Computed values

Within MACE-MPA-0 (machine-learned potential), HfZrN2O in I4mm is found to have a bulk elastic modulus of 128 GPa.
Pd2Au5Hg2 in C2/m was studied in PET-OMAD-S (machine-learned potential), where its bulk elastic modulus equals 151 GPa.
Within DFT-PBEsol, YGa3Al2 in P-3m1 is found to have a bulk elastic modulus of 78 GPa.
Within DFT-HSE06, NaLi2Nb3Rh3In3 in Imm2 is found to have a bulk elastic modulus of 147 GPa.
Within DFT-PBEsol, Cd3HgSSe3 in Amm2 is found to have a bulk elastic modulus of 55 GPa.
Within PET-OMat-S (machine-learned potential), Y3UBi4 in Pm-3m is found to have a bulk elastic modulus of 53 GPa.
Ca2Mg3Au2Ga in Cm was studied in DFT-PBEsol, where its bulk elastic modulus equals 52 GPa.
Within PET-OMat-S (machine-learned potential), La6CuAuAl6Si4 in P-62m is found to have a bulk elastic modulus of 72 GPa.
NbNi in P4/nmm was studied in MACE-MPA-0 (machine-learned potential), where its bulk elastic modulus equals 148 GPa.
Fe3Co4Ge2 in P-3m1 was studied in DFT-PBEsol, where its bulk elastic modulus equals 215 GPa.
Within MACE-MPA-0 (machine-learned potential), YTiVIr2 in F222 (remark: doubtful: it relaxed to a cell whose proportions differ from the given one's by over 8%) is found to have a bulk elastic modulus of 128 GPa.
Co2PdNi5 in R3m was studied in EAM (force field), where its bulk elastic modulus equals 174 GPa.